{"compound": "V_O plus 2 N replacing 2 neighboring O, near the a-HfO2/a-InGa3Zn2O8 heterointerface", "system": "at a depth of 0.7 Å in amorphous InGa3Zn2O8 from interface 1", "method": "HSE06", "remark": "one site in one model; shallow levels aren't counted; involves a charge at which two N have bonded as N2 or its anion; the defect moves or rebonds away from this site; a nearby site is lower; a lower state of another sort isn't counted; includes a wider rearrangement of the stack; a more oxidized form may be more stable", "stable charge with the Fermi level at the VBM of amorphous InGa3Zn2O8 [e]": 6}